Simulation summary

Compound & Space group & System & Theory & Result \\
\hline
(111) B$_{6}$Fe$_{3}$Ni$_{20}$ surface & Fm$\bar{3}$m & - & DFT (r2SCAN) & r²SCAN ΔE$_{ads}$(H) -0.708 eV; adsorption energy of CO calculated with the r²SCAN functional -1.93 eV; E$_{ads}$(H) − E$_{ads}$(CO) (r²SCAN) 1.23 eV \\
(010) Hf$_{4}$IrRh$_{5}$ surface & Cmmm & slab: large & DFT (r2SCAN) & r²SCAN ΔE$_{ads}$(H) -0.463 eV \\
Pd13Ga2 & C2/m & slab: large & DFT (r2SCAN) & r²SCAN ΔE$_{ads}$(H) -0.67 eV; r²SCAN ΔE$_{ads}$(S) -1.65 eV; r²SCAN adsorption energy difference ΔE_H* − ΔE_S* 0.98 eV \\
(20$\bar{1}$) Se$_{8}$TlV$_{5}$ surface & Cm & - & DFT (r2SCAN) & r²SCAN ΔE$_{ads}$(H) 0.54 eV \\
TaMoN & P4/nmm & (001) surface & DFT (r2SCAN) & r²SCAN ΔE$_{ads}$(H) -0.41 eV \\
(111) As$_{6}$Rh$_{7}$Tb$_{4}$ surface & Im$\bar{3}$m & - & DFT (r2SCAN) & r²SCAN ΔE$_{ads}$(H) -0.65 eV; adsorption energy of CO calculated with the r²SCAN functional -1.932 eV; E$_{ads}$(H) − E$_{ads}$(CO) (r²SCAN) 1.29 eV \\
(10$\bar{1}$0) MAX-phase CGeTi$_{2}$ surface & - & slab: large & DFT (r2SCAN) & r²SCAN ΔE$_{ads}$(H) 0.07 eV; adsorption energy of OH calculated with the r²SCAN functional -1.119 eV; E$_{ads}$(H) − E$_{ads}$(OH) (r²SCAN) 1.19 eV \\